{"compound": "gallium(III) arsenide", "system": "N_{As}–Se_{As} center, charge 0, spin 1/2, about Cs symmetry, nucleus: As with 4 Ga at 2.44 to 2.50 Å, 2.5 Å from the atom with the most spin, mean of 2 alike", "method": "HSE06 hybrid DFT", "remark": "this charge is never the stable one; the cell is far too small for this state; rough, as it's sensitive to the k-mesh; the isotropic part lacks core polarization; in a test radical the isotropic part was over 25% off the all-electron value", "isotropic ⁷⁵As hyperfine coupling a [MHz]": 176, "axial ⁷⁵As hyperfine coupling b (A∥ = a + 2b) [MHz]": 7.08}